DFT results

compound, symmetry, system, functional, result
In₆AlP₆Sb, "R3m, no. 160", "neutral point defect V_In (site 3 of 6), 42-atom cell", HSE06, theoretical widest gap near the Fermi level 0.639 eV; theoretical gap between filled and empty levels 0.000 eV
In₄GaAl₃N₈, "Pm, no. 6", -, optPBE-vdW, theoretical widest gap near the Fermi level 1.013 eV; theoretical gap between filled and empty levels 1.013 eV
K3Ta2FeO9, P-3m1, -, PBEsol0, theoretical widest gap near the Fermi level 2.063 eV; theoretical gap between filled and empty levels 2.063 eV; largest spin moment on one atom 2.749 μB
BeCd4SSe4, R3m, "neutral H interstitial, 40-atom cell", r²SCAN, theoretical widest gap near the Fermi level 1.210 eV; theoretical gap between filled and empty levels 0.000 eV